First-principles data

Task: estimate the HSE06 hybrid DFT result for RbCuPuTe3 in Cmcm (remark: HSE06 closes the semilocal gap, though in our runs on magnetic salts it nearly always widened so narrow a gap, so its electrons may have settled in another state).
Answer: computed bandgap 0.00 eV

Q: What does HSE06 hybrid DFT give for Fr2LiEuBr6 in #225?
A: The computed bandgap is 1.41 eV.

Q: What does r²SCAN+U give for Li4NiMn3(PO4)4 in #6?
A: The computed bandgap is 2.97 eV.

Task: estimate the HSE06 hybrid DFT result for Tl2PdBr3F in Amm2.
Answer: computed bandgap 1.61 eV